First-principles data

Compound & Symmetry & System & experimental value & Functional & Remark & Result \\
\hline
ordered Hf$_{0.5}$Ti$_{0.5}$N & R3m & - & - & DFT (PBE) & - & average DOS within approximately ±0.2 eV of the Fermi level 0.377 states/eV per atom; average electron speed at the Fermi level 4.807 10⁵ m/s \\
Co-Al-Ni compound Co$_{2}$AlNi & P-6m2 & - & - & DFT (PBEsol) & - & average DOS within approximately ±0.2 eV of the Fermi level 1.220 states/eV per atom; average electron speed at the Fermi level 1.881 10⁵ m/s; spin polarization near E$_{F}$ -63.12 %; maximum local spin moment 1.411 μ_B \\
BiFeSbTe$_{4}$ & - & 2D form & - & DFT (PBEsol) & - & average DOS within approximately ±0.2 eV of the Fermi level 0.780 states/eV per atom; spin polarization near E$_{F}$ -52.79 %; maximum local spin moment 2.957 μ_B \\
CeOPRu & P4/nmm & P = 20 GPa & - & DFT (PBEsol) & doubtful: the average over energy may be far from the value at the Fermi level itself, and can even change the other way & average DOS within approximately ±0.2 eV of the Fermi level 0.904 states/eV per atom; spin polarization near E$_{F}$ 18.37 % \\
As$_{4}$BGaIn$_{2}$ & Cm & P = 4 GPa & - & r2SCAN meta-GGA & - & average DOS within approximately ±0.2 eV of the Fermi level 0.048 states/eV per atom \\
W3Re & Pm-3n & - & - & revPBE & - & average DOS within approximately ±0.2 eV of the Fermi level 0.884 states/eV per atom \\
La-Cu-Sn compound LaCu$_{2}$Sn$_{2}$ & P4/nmm & uniaxial strain ∥ [001]: +4.5% & - & r2SCAN meta-GGA & doubtful: the k-mesh, or the interpolation on it, may be too coarse & average DOS within approximately ±0.2 eV of the Fermi level 0.353 states/eV per atom \\
Li-Ag-Al compound LiAg$_{2}$Al$_{2}$ & P4/nmm & - & - & DFT (PBE) & doubtful & average DOS within approximately ±0.2 eV of the Fermi level 0.453 states/eV per atom \\
La-In compound LaIn$_{3}$ & Pm-3m & - & - & DFT (PBEsol) & - & average DOS within approximately ±0.2 eV of the Fermi level 0.525 states/eV per atom; Hill shear modulus 33.03 GPa; Young's modulus (Voigt–Reuss–Hill average) 83.47 GPa; elastic constant C$_{11}$ 97.82 GPa; elastic constant C$_{12}$ 39.39 GPa; elastic constant C$_{44}$ 35.85 GPa \\
NbWS3Se & P3m1 & +2% uniaxial strain along [11-20] & - & r2SCAN+rVV10+SOC & - & average DOS within approximately ±0.2 eV of the Fermi level 0.449 states/eV per atom \\
titanium gallium antimonide Ti$_{6}$GaSb & P-6m2 & P = 5 GPa & - & DFT (PBE) & - & average DOS within approximately ±0.2 eV of the Fermi level 0.995 states/eV per atom \\
bismuth ruthenium oxide BiRuO$_{3}$ & R3c & uniaxial strain ∥ [0001]: +1.2% & - & TPSS & - & average DOS within approximately ±0.2 eV of the Fermi level 0.654 states/eV per atom \\
Ru4Pt & I4/mmm & - & - & DFT (PBEsol) & - & average DOS within approximately ±0.2 eV of the Fermi level 0.965 states/eV per atom \\
titanium silicide TiSi & Cmmm & +2% isotropic strain within the (001) plane & - & WC & - & average DOS within approximately ±0.2 eV of the Fermi level 0.604 states/eV per atom \\
strontium manganese vanadium oxide Sr$_{2}$MnVO$_{6}$ & P4/mmm & P = 4 GPa & - & DFT (PBE) & - & average DOS within approximately ±0.2 eV of the Fermi level 0.209 states/eV per atom; spin polarization near E$_{F}$ -27.27 % \\
hcp Zn & P63/mmc & - & plasma energy = 10 eV, plasma energy = 10.01 eV & DFT (PBEsol) & - & average DOS within approximately ±0.2 eV of the Fermi level 0.254 states/eV per atom; average electron speed at the Fermi level 11.54 10⁵ m/s; direction-averaged Drude plasma frequency 8.841 eV; in-plane Drude plasma frequency 8.114 eV; c-axis Drude plasma frequency 10.14 eV; ρ × λ (directional average) 8.617 10⁻¹⁶ Ω m² \\
ordered AgSe$_{0.5}$S$_{0.5}$ & R-3m & - & - & r2SCAN meta-GGA & - & average DOS within approximately ±0.2 eV of the Fermi level 0.495 states/eV per atom; average electron speed at the Fermi level 7.189 10⁵ m/s \\
Sr2TiRuO6 & I4/m & -1.6% biaxial strain in the (001) plane & - & DFT (PBEsol) & doubtful: the run may have ended in a false, metastable or unconverged electronic or spin state & average DOS within approximately ±0.2 eV of the Fermi level 0.557 states/eV per atom; maximum local spin moment 0.000 μ_B \\
Y-Ag-Au-Mg compound Y$_{3}$Ag$_{2}$AuMg$_{3}$ & Amm2 & - & - & DFT (PBEsol) & - & average DOS within approximately ±0.2 eV of the Fermi level 0.963 states/eV per atom \\
Ge$_{2}$PbSi & Pmm2 & uniaxial strain ∥ [100]: -0.8% & - & TPSS & - & average DOS within approximately ±0.2 eV of the Fermi level 0.072 states/eV per atom \\
MoWP2I2 & P-6m2 & - & - & LAK & - & average DOS within approximately ±0.2 eV of the Fermi level 0.701 states/eV per atom \\
AgSnN & P63mc & on the lattice of NaSnN & - & PBE+D2 & doubtful & average DOS within approximately ±0.2 eV of the Fermi level 0.048 states/eV per atom \\
nickel selenide NiSe & P4$_{2}$/mmc & uniaxial strain ∥ [001]: -3% & - & LDA+SOC & doubtful: the average over energy may be far from the value at the Fermi level itself, and can even change the other way & average DOS within approximately ±0.2 eV of the Fermi level 0.531 states/eV per atom \\
SSnTe & P3m1 & - & - & rev-vdW-DF2 & - & average DOS within approximately ±0.2 eV of the Fermi level 0.343 states/eV per atom \\